DFT results

CsClI6 in R-3m
functional: r2SCAN
heat of formation: -0.7 eV per atom

trigonal Zr3SSeTe4 in P3m1, under biaxial strain of -2% in the (0001) plane
functional: HSE06
calculated energy gap: 0.0 eV

monoclinic TaGaSeCl4 in C2, -3% axial strain in the [100] direction
functional: rVV10
softest optical mode frequency at q = 0 (negative if unstable): 28.58 cm⁻¹

tetragonal B7N4As3 in I-4m2
functional: PBEsol
softest optical mode frequency at q = 0 (negative if unstable): 121.1 cm⁻¹

tetragonal Co2NiAl in P4/mmm, under 6 GPa pressure
functional: EAM (force field)
remark: doubtful: it relaxed to a cell whose proportions differ from the given one's by over 8%; without LO-TO splitting
highest phonon wavenumber at q = 0 (without LO–TO splitting): 357 cm⁻¹

wurtzite InSb in P63mc, -1.5% biaxial strain in the (0001) plane
functional: r2SCAN
E(ε) − E(0): 4.925 meV atom⁻¹
⟨σ_∥⟩ (tension positive): -1.536 GPa

monoclinic Li2In2S3Se in C2
functional: LDA
heat of formation: -1.0 eV per atom

monoclinic SrGe2Br6 in C2/m
functional: optB88-vdW
remark: doubtful: it includes the strain energy of another functional's geometry
heat of formation: -1.4 eV per atom